First-principles data

A15 V₃Pb, uniaxial [111] strain of -0.8%
functional: DFT (LDA)
density of states within about 0.2 eV of the Fermi energy: 1.322 states/eV per atom
ΔE vs. the undeformed cell: 0.116 meV atom⁻¹
uniaxial stress (tension positive): -0.471 GPa

N3 Ru2 Zr1 (I4/mmm)
functional: DFT-PBE
density of states within about 0.2 eV of the Fermi energy: 0.519 states/eV per atom
spin polarisation near the Fermi level: -7.95 %
largest local spin magnetic moment μ_spin: 0.424 μB